PtCu2Al in C2/m, -2% uniaxial strain along [100]
functional: PBE
cell parameter a: 9.008 Å
length of lattice vector b: 2.799 Å
cell length c: 4.415 Å
calculated density: 10.73 g/cc
average nearest-neighbor distance ⟨dNN⟩: 2.601 Å
shortest Al–neighbor distance in the first coordination shell: 2.614 Å

lead zirconium titanium oxide Pb2ZrTiO6 in No. 123
functional: PBEsol
cell parameter a: 5.682 Å
cell length c: 4.058 Å
calculated density: 8.232 g/cc
average nearest-neighbor distance ⟨dNN⟩: 2.148 Å

YAl4BN6 in No. 156, P = 12 GPa
functional: PBE
cell parameter a: 3.079 Å
cell length c: 15.17 Å
calculated density: 3.889 g/cc
average nearest-neighbor distance ⟨dNN⟩: 1.822 Å
shortest B–neighbor distance in the first coordination shell: 1.494 Å
longest B–X distance (X = first-shell neighbor): 1.494 Å

SnSi2GeO8 in No. 5
functional: PBEsol
cell parameter a: 7.136 Å
length of lattice vector b: 7.121 Å
cell length c: 7.248 Å
calculated density: 3.385 g/cc
average nearest-neighbor distance ⟨dNN⟩: 1.666 Å
β angle of the conventional unit cell: 90.00 degrees